Simulation summary

| formula | symmetry | system | theory | remark | surface energy σ [J/m^2] |
|---|---|---|---|---|---|
| TaAl | P-6m2 | (11-20) surface, 8.8 Å film | WC | doubtful: it includes the strain energy of another functional's geometry | 2.29 |